Computed values

PBEsol ΔSCF on HSE06 geometries run on Si(001)–SiO2 interface, O atom (bonded to 2 Si at 1.61 to 1.64 Å with an angle of 152°; 2.1 Å from the defect's centre; 0.9 Å into the amorphous SiO2 from the interface) at an O vacancy (charge 0; 0.3 Å into the Si from the interface) in a stack (remark: atoms' shifts narrowly missed their lab check; one small model of the interface) finished: XPS binding-energy shift of O 1s from the same atom's defect-free value = -0.12 eV, O 1s chemical shift due to initial-state effects, relative to the same atom in the defect-free system = 0.05 eV, ΔEB^final(O 1s), screening term only, vs. the same atom without the defect = -0.17 eV
HSE06 ΔSCF on r²SCAN geometries run on InGaZnO4 (P2/m, monoclinic), nitrogen-vacancy pair (N_O–v_In), Ga and Zn ordered in rows, charge +2, on the In site with 6 O at 2.15 to 2.21 Å and the O site with 1 Ga at 1.94 Å and 3 In at 2.21 to 2.23 Å, atom: O with 1 N at 1.27 Å and 2 In at 2.38 to 2.45 Å, 1.3 Å from the defect (remark: such values missed their lab check) finished: O 1s XPS chemical shift vs. the equivalent site in the defect-free crystal = 3.88 eV, ΔEB(O 1s) relative to the perfect-crystal O site average = 3.64 eV
LAK ΔSCF on r²SCAN geometries run on am-Ga2O3, O atom (neighbours Ga at 1.96 Å (which has 5 O), Ga at 1.97 Å (5 O), Ga at 2.01 Å (6 O); 2.62 Å from the defect) at interstitial H (charge -1; as H on metal; nearest metals Ga at 1.5 Å, Ga at 3.0 Å, Ga at 3.1 Å, Ga at 3.1 Å and Ga at 3.2 Å) (remark: not checked against measurements; a learned potential made the glass; usually not the lowest form at this charge; without the cell's charged background, about 0.2 eV higher per unit of positive charge) finished: O 1s binding energy relative to the average for oxygen in the defect-free film = -1.36 eV
PBEsol ΔSCF on r²SCAN+rVV10 geometries run on α-cristobalite SiO2(101) with 4.9 Si-CH3 per nm², O atom (in N2O; bonded to N, and to Si of the surface) of reacted N2O (turned into CH3N2O (with CH3 from the slab, on Si)), coverage 0.61 per nm² (remark: not checked against measurements; other products may be lower) finished: EB(O 1s) − EB(O 1s, O bonded to N in N2O gas) = -4.81 eV
PBEsol ΔSCF on HSE06+D3(BJ) geometries run on amorphous Al2O3/monolayer WSe2 stack, O atom (bonded to 3 Al at 1.72 to 1.81 Å; 5.5 Å into the amorphous Al2O3 from the interface) in a stack (remark: atoms' shifts narrowly missed their lab check; one small model of the interface) finished: O 1s chemical shift from the average binding energy in the bulk-like region of the amorphous Al2O3 = -0.50 eV, initial-state O 1s core-level shift with respect to the average line position inside the a-Al2O3 = -0.65 eV, O 1s final-state shift vs. the mean BE inside the a-Al2O3 layer = 0.15 eV
r²SCAN ΔSCF on HSE06 geometries run on Al-doped HfO2/SiO2 gate stack on Si(001), O atom (bonded to 1 Si at 1.61 Å and 1 Al at 1.70 Å with an angle of 147°; 0.8 Å into the amorphous SiO2 from the SiO2/HfO2 interface nearest the channel's upper face) in a stack (remark: atoms' shifts narrowly missed their lab check; one small model of the interface) finished: O 1s CLS (ref. mean BE inside a-SiO2 on the upper channel surface) = -0.48 eV
HSE06 ΔSCF on r²SCAN geometries run on bixbyite In2O3, tungsten-oxygen pair (W_In–O_i), charge +1, on the In site with 6 O at 2.13 to 2.23 Å, atom: O with 1 W at 1.93 Å and 3 In at 2.27 to 2.40 Å, 1.9 Å from the defect (remark: such values missed their lab check) finished: O 1s XPS chemical shift relative to the defect-free host = 1.02 eV
r²SCAN ΔSCF run on monoclinic ZrO2, nitrogen in an interstitial position, charge -1, on the O site with 3 Zr at 2.05 to 2.16 Å, atom: O with 1 N at 1.49 Å and 3 Zr at 2.21 to 2.28 Å, 1.5 Å from the defect (remark: such values missed their lab check) finished: O 1s XPS chemical shift vs. the equivalent site in the defect-free crystal = 1.43 eV, ΔEB(O 1s) relative to the perfect-crystal O site average = 1.20 eV, initial-state contribution to the O 1s core-level shift relative to the same site in the perfect crystal = 1.54 eV, final-state contribution to the O 1s core-level shift relative to the same site in the perfect crystal = -0.11 eV
HSE06 ΔSCF on r²SCAN geometries run on a-InGaZnO (In:Ga:Zn = 1:2:1), O atom (neighbours Ga at 1.93 Å (which has 4 O), In at 2.18 Å (5 O), In at 2.24 Å (6 O), In at 2.24 Å (5 O); 2.46 Å from the defect) at an O vacancy holding one H (charge +1; as H on metal; the missing O was bonded to 1 In, 2 Ga and 1 Zn; nearest metals Ga at 1.8 Å, In at 2.0 Å, Ga at 2.5 Å, Zn at 2.6 Å and Ga at 3.7 Å) (remark: not checked against measurements; a learned potential made the glass; without the cell's charged background, about 0.2 eV higher per unit of positive charge) finished: O 1s binding energy relative to the average for oxygen in the defect-free film = 0.96 eV
LAK ΔSCF on r²SCAN geometries run on amorphous Al2O3 between TiN(001) electrodes with 5.2 more O per nm², O atom (bonded to 3 Al at 1.89 to 2.05 Å and 1 Ti at 2.21 Å; 2.3 Å from the defect's centre; 2.1 Å into the amorphous Al2O3 from the electrode's outer plane) at an O vacancy (3.9 Å into the amorphous Al2O3 from the electrode's outer plane) in a stack (remark: atoms' shifts narrowly missed their lab check; one small model of the interface; the stack has a lower, rebuilt form; the shift's zero is unsure by a few tenths of an eV) finished: O 1s binding energy shift with respect to the average in defect-free amorphous Al2O3 at 3–5.5 Å from the metal = -0.13 eV
r²SCAN ΔSCF on r²SCAN+rVV10 geometries run on pristine RuAl (110) facet, O atom (bonded to C and Ti) of intact adsorbed Ti(OMe)4, coverage = 1.00/nm2 (remark: not checked against measurements) finished: core-level O 1s binding-energy shift (relative to O bonded to C and Ti in gaseous Ti(OMe)4, after adding the adsorbate-free surface's work function) = -1.22 eV, initial-state part of the O 1s shift (relative to O bonded to C and Ti in gaseous Ti(OMe)4, after adding the adsorbate-free surface's work function) = 0.86 eV, final-state (screening) part of the O 1s shift (relative to O bonded to C and Ti in gaseous Ti(OMe)4, after adding the adsorbate-free surface's work function) = -2.08 eV
PBEsol ΔSCF on HSE06 geometries run on monoclinic HfO2(001) on amorphous SiO2, O atom (bonded to 1 Si at 1.62 Å and 1 Hf at 1.98 Å with an angle of 139°; bonded to the added Hf; 2.4 Å into the amorphous SiO2 from the interface) at interstitial Hf (charge 0; 1.1 Å into the amorphous SiO2 from the interface) in a stack (remark: atoms' shifts narrowly missed their lab check; one small model of the interface; includes a wider rearrangement of the stack; atoms move off their sites; includes this model's interface dipole) finished: O 1s core-electron binding energy (CEBE) minus its mean inside the monoclinic HfO2 without the defect = 0.07 eV, O 1s core-level shift in the initial-state approximation, referenced to the average over interior sites of defect-free m-HfO2 = -0.45 eV, core-hole screening contribution to the O 1s binding energy shift, referenced to the average over interior sites of defect-free m-HfO2 = 0.52 eV
HSE06 ΔSCF run on SiO2 on relaxed Si0.5Ge0.5(001), O atom (bonded to 2 Si at 1.61 to 1.69 Å with an angle of 117°; 3.0 Å from the defect's centre; 0.4 Å into the amorphous SiO2 from the interface) at a Ge dangling bond (backed by two Si and one Ge) (charge -1; 1.0 Å into the Si0.5Ge0.5 from the interface) in a stack (remark: atoms' shifts narrowly missed their lab check; one small model of the interface; the alloy is an ordered stand-in) finished: XPS binding-energy shift of O 1s from the same atom's defect-free value = -0.59 eV
PBEsol ΔSCF on r²SCAN geometries run on alpha-Al2O3 (R-3c, rhombohedral), cadmium at the aluminum position, charge -1, atom: O with 3 Al at 1.81 to 1.93 Å and 1 Cd at 2.32 Å, 2.3 Å from the defect (remark: such values missed their lab check) finished: O 1s XPS chemical shift relative to the defect-free host = -1.04 eV
HSE06 ΔSCF on r²SCAN geometries run on a-InGaZnO (In:Ga:Zn = 3:2:1), O atom (neighbours Zn at 1.99 Å (which has 4 O), In at 2.16 Å (5 O), In at 2.17 Å (6 O), In at 2.46 Å (3 O); 2.4 Å from the defect) at an O vacancy (charge 0; the missing O was bonded to 3 In and 1 Ga; nearest metals In at 1.4 Å, Ga at 2.1 Å, In at 2.3 Å, In at 2.6 Å and Zn at 3.3 Å) (remark: not checked against measurements; a learned potential made the glass; it may ionize in a larger cell) finished: O 1s binding energy relative to the average for oxygen in the defect-free film = 0.02 eV
HSE06 ΔSCF on r²SCAN geometries run on sinoite (Si2N2O), nitrogen antisite on the oxygen site, charge -1, atom: O with 2 Si at 1.63 Å, 3.4 Å from the defect (remark: such values missed their lab check) finished: O 1s XPS chemical shift relative to the defect-free host = -0.68 eV
HSE06 ΔSCF on r²SCAN+rVV10 geometries run on hydroxylated (-111) surface of monoclinic HfO2 with 2.3 terminal and 2.3 bridging OH groups per nm², O atom (bonded to C and Si) of intact adsorbed (3-aminopropyl)triethoxysilane, coverage = 0.76/nm2 (remark: not checked against measurements; partly dissociated, with a bond stretched by over 18%; a bond of the surface opens) finished: core-level O 1s binding-energy shift (relative to O bonded to C and Si in gaseous APTES) = -0.84 eV
LAK ΔSCF on r²SCAN geometries run on a-InGaZnO (In:Ga:Zn = 4:2:3), O atom (neighbours Ga at 1.82 Å (which has 4 O), Ga at 1.85 Å (4 O), In at 2.07 Å (5 O); 2.33 Å from the defect) at an O vacancy (charge +2; the missing O was bonded to 2 In, 1 Ga and 1 Zn; nearest metals Ga at 2.0 Å, In at 2.1 Å, In at 2.5 Å, Zn at 2.6 Å and Zn at 3.2 Å) (remark: not checked against measurements; a learned potential made the glass; without the cell's charged background, about 0.2 eV higher per unit of positive charge) finished: O 1s binding energy relative to the average for oxygen in the defect-free film = 0.58 eV
HSE06 ΔSCF on r²SCAN geometries run on a-InGaZnO (In:Ga:Zn = 2:2:1), O atom (of a hydroxyl; neighbours Zn at 1.99 Å (which has 4 O), In at 2.12 Å (6 O), In at 2.55 Å (6 O); H at 0.985 Å; 0.98 Å from the defect) at interstitial H (charge +1; as a hydroxyl; nearest metals Zn at 2.5 Å, Zn at 2.7 Å, Ga at 2.8 Å, In at 2.8 Å and In at 2.9 Å) (remark: a learned potential made the glass; without the cell's charged background, about 0.2 eV higher per unit of positive charge) finished: O 1s binding energy relative to the average for oxygen in the defect-free film = 1.25 eV
HSE06 ΔSCF run on Si4O5N2 on Si(001), O atom (bonded to 2 Si at 1.64 to 1.67 Å with an angle of 119°; 0.3 Å from the defect's centre; 1.3 Å into the amorphous Si4O5N2 from the interface) at an N vacancy (charge +1; 1.0 Å into the amorphous Si4O5N2 from the interface) in a stack (remark: atoms' shifts narrowly missed their lab check; one small model of the interface; atoms move off their sites) finished: oxygen 1s binding energy minus its average over the interior of the amorphous Si4O5N2 lacking the defect = 0.19 eV
PBEsol ΔSCF on r²SCAN+rVV10 geometries run on adsorbate-free Ir (111) facet, O atom (bonded to C) of intact adsorbed CoCp(CO)2, coverage = 0.98/nm2 (remark: not checked against measurements; partly dissociated, with a bond stretched by over 18%; at best metastable, as a reacted form is lower) finished: core-level O 1s binding-energy shift (relative to O bonded to C in gaseous CoCp(CO)2, after adding the adsorbate-free surface's work function) = -2.16 eV
r²SCAN ΔSCF on r²SCAN+rVV10 geometries run on adsorbate-free Ru (0001) facet, O atom (in C4CrO4; bonded to C, and to Ru of the surface; O-C 1.21 Å, O-surface Ru 2.24 Å) of reacted Cr(CO)6 (split into C4CrO4 (on Ru) and 2 × CO (on Ru)), coverage = 0.99/nm2 (remark: not checked against measurements; other products may be lower) finished: O 1s CLS vs. C-bonded O in gas-phase Cr(CO)6 (WF of the adsorbate-free surface added) = -3.52 eV, O 1s binding-energy shift excluding final-state relaxation, relative to O bound to C in gaseous Cr(CO)6 and aligned to the vacuum level by adding the adsorbate-free work function = -0.49 eV, screening term in ΔEB(O 1s) relative to C-bound O in Cr(CO)6(g), with the adsorbate-free work function φ added to the Fermi-referenced EB = -3.03 eV
r²SCAN ΔSCF run on a-InGaZnO (In:Ga:Zn = 10:1:1), O atom (neighbours In at 2.11 Å (which has 5 O), In at 2.19 Å (6 O), In at 2.24 Å (5 O), In at 2.33 Å (6 O)), defect-free, melt-quenched sample 1 (remark: not checked against measurements; a learned potential made the glass) finished: O 1s binding energy relative to the average for oxygen in the defect-free film = 0.02 eV
PBEsol ΔSCF on r²SCAN geometries run on wurtzite BeO (P63mc), interstitial H, charge -1, atom: O with 4 Be at 1.58 to 1.68 Å, 2.0 Å from the defect (remark: such values missed their lab check) finished: O 1s XPS chemical shift relative to the defect-free host = -1.12 eV
LAK ΔSCF on r²SCAN geometries run on a-InGaZnO (In:Ga:Zn = 3:1:2), O atom (of a hydroxyl; neighbours Ga at 1.91 Å (which has 4 O), Zn at 1.92 Å (4 O); H at 0.988 Å; 0.99 Å from the defect) at interstitial H (charge +1; as a hydroxyl; nearest metals Zn at 2.2 Å, Ga at 2.5 Å, Ga at 2.8 Å, Zn at 2.8 Å and In at 3.0 Å) (remark: a learned potential made the glass; without the cell's charged background, about 0.2 eV higher per unit of positive charge) finished: O 1s binding energy relative to the average for oxygen in the defect-free film = 1.82 eV
r²SCAN ΔSCF on HSE06+D3(BJ) geometries run on amorphous HfO2 on monolayer MoS2, O atom (bonded to 1 H at 0.97 Å and 2 Hf at 2.10 to 2.17 Å; bonded to the added H; 1.1 Å into the amorphous HfO2 from the interface) at interstitial H (charge +1; 0.2 Å into the amorphous HfO2 from the interface) in a stack (remark: atoms' shifts narrowly missed their lab check; one small model of the interface) finished: XPS binding-energy shift of O 1s from the same atom's defect-free value = 2.62 eV
r²SCAN ΔSCF on r²SCAN+rVV10 geometries run on adsorbate-free Pt (111) facet, O atom (in O3Ru; bonded to Ru, and to Pt of the surface; one of 2 alike) of the adsorbed product of the step RuO4 → RuO3* + O*, coverage = 0.94/nm2 (remark: not checked against measurements; the program warned about the relaxation's electronic state; the product may have lower forms) finished: O 1s CLS vs. Ru-bonded O in gas-phase RuO4 (WF of the adsorbate-free surface added) = -3.77 eV, O 1s binding-energy shift excluding final-state relaxation, relative to O bound to Ru in gaseous RuO4 and aligned to the vacuum level by adding the adsorbate-free work function = -0.28 eV, screening term in ΔEB(O 1s) relative to Ru-bound O in RuO4(g), with the adsorbate-free work function φ added to the Fermi-referenced EB = -3.49 eV
r²SCAN ΔSCF run on a-InGaZnO (In:Ga:Zn = 4:1:1), O atom (of those within 4 Å) whose 1s level changes most at an O vacancy (charge +2) (remark: not checked against measurements; a learned potential made the glass; without the cell's charged background, about 0.2 eV higher per unit of positive charge; some sites include a lasting rearrangement of the glass) finished: O 1s ⟨ΔEb⟩ over 16 sites (zero at the mean O binding energy of the film without defects) = 0.40 eV, O 1s core-level binding energy shift relative to the O average in the defect-free film (minimum over 16 sites) = -0.28 eV, O 1s core-level binding energy shift relative to the O average in the defect-free film (maximum over 16 sites) = 0.82 eV, mean core-level binding-energy shift ΔEB of O 1s (3 sites bonded to 2 In and 1 Ga, zero at the O average of the defect-free film) = 0.48 eV, O 1s core-level shift (CLS) averaged over the 3 sites with 2 In, 1 Ga and 1 Zn as bonded neighbours, referenced to the mean O binding energy in the defect-free film = 0.71 eV, mean shift in O 1s core-electron binding energy (ΔCEBE) across the 3 sites whose first coordination shell is 3 In, measured from the O average in the defect-free film = 0.05 eV
r²SCAN ΔSCF run on a-InGaZnO (In:Ga:Zn = 1:3:2), O atom (neighbours Ga at 1.93 Å (which has 4 O), Ga at 1.96 Å (3 O), Ga at 2.01 Å (4 O), In at 2.41 Å (5 O); 2.36 Å from the defect) at an O vacancy (charge 0; the missing O was bonded to 3 Ga; nearest metals Ga at 1.4 Å, Ga at 1.7 Å, Ga at 2.1 Å, Ga at 3.5 Å and Ga at 3.5 Å) (remark: not checked against measurements; a learned potential made the glass) finished: O 1s binding energy relative to the average for oxygen in the defect-free film = 0.83 eV
PBEsol ΔSCF on HSE06 geometries run on a-Al2O3 on a-In3GaZn2O8, O atom (bonded to 2 Zn at 1.94 to 2.11 Å and 2 In at 2.17 to 2.20 Å; 7.0 Å into the amorphous In3GaZn2O8 from the interface) in a stack (remark: atoms' shifts narrowly missed their lab check; one small model of the interface) finished: O 1s chemical shift from the average binding energy in the bulk-like region of the amorphous In3GaZn2O8 = -0.14 eV, initial-state O 1s core-level shift with respect to the average line position inside the a-In3GaZn2O8 = -0.05 eV, O 1s final-state shift vs. the mean BE inside the a-In3GaZn2O8 layer = -0.09 eV
PBEsol ΔSCF on r²SCAN geometries run on 4H-SiC (P6_3mc, hexagonal), oxygen-vacancy pair (O_C–v_Si), 4H polytype, charge -2, on the Si site with 4 C at 1.88 to 1.89 Å and the C site with 4 Si at 1.88 to 1.90 Å, atom: O with 3 Si at 1.83 Å, part of the defect (remark: such values missed their lab check) finished: O 1s BE shift referenced to the oxygen-on-carbon defect with charge +2 = -1.72 eV
r²SCAN ΔSCF run on TiN(001)/a-SiO2/TiN(001) stack with 1.7 extra O atoms per nm², O atom (bonded to 2 Si at 1.71 Å and 1 Ti at 2.19 Å; 2.1 Å into the amorphous SiO2 from the electrode's outer plane) in a stack (remark: atoms' shifts narrowly missed their lab check; one small model of the interface; the shift's zero is unsure by a few tenths of an eV) finished: oxygen 1s binding energy minus its average over the amorphous SiO2 region 3 to 5.5 Å away from the metal = -0.01 eV